First-principles data

At the PBEsol level, Sc2Pd3Pt (R-3m, no. 166) shows a bulk modulus of 166 GPa. According to HSE06, Li2CdCl2Br2 (Cmmm, no. 65) (using the Li2MgCl2Br2 cell parameters) has a theoretical band gap of 4.4 eV.